Computed values

At the optB86b-vdW level, titanium triselenide (P2<sub>1</sub>/m) shows a calculated band gap of a free layer of 0.00 eV.